DFT results

Co1 Fe4 Ga2 (R-3m) by DFT (PBEsol) => density of states within about 0.4 eV of the Fermi level 0.883 states/eV per atom, spin polarisation near the Fermi level -5.39 %, largest spin moment on one atom 2.172 μB
Hf1 Ni2 Si2 (I4/mmm), Sn dopant on a Si site, 1 in 10 by hybrid DFT (HSE06) => density of states within about 0.4 eV of the Fermi level 0.362 states/eV per atom
CsCl-type CoSi (Pm-3m), Ga dopant on a Si site, 1 in 16 by PBEsol+SOC => density of states within about 0.4 eV of the Fermi level 0.672 states/eV per atom, net spin moment of the cell 7.895 μB, largest spin moment on one atom 0.538 μB, largest orbital moment on one atom, in size 0.013 μB
Co1 Pt3 (Pm-3m), Mn dopant on a Co site, 1 in 8 by r²SCAN+rVV10 => density of states within about 0.4 eV of the Fermi level 0.770 states/eV per atom, spin polarisation near the Fermi level -14.82 %, net spin moment of the cell 24.7 μB, largest spin moment on one atom 4.103 μB
Ag1 Al3 Cu1 (P-3m1) by DFT (PBEsol) => density of states within about 0.4 eV of the Fermi level 0.296 states/eV per atom
Ag1 Cu3 Zn4 (P4/mmm), neutral Zn vacancy, 32-atom cell by HISS => density of states within about 0.4 eV of the Fermi level 0.206 states/eV per atom
La5Ir2Sn (Fmmm), neutral La vacancy (3-fold site), 32-atom cell by optB88-vdW => density of states within about 0.4 eV of the Fermi level 0.950 states/eV per atom
Mg5Rh2Pt (Pbam), neutral Mg vacancy (13-fold site), 32-atom cell by LAK => density of states within about 0.4 eV of the Fermi level 0.336 states/eV per atom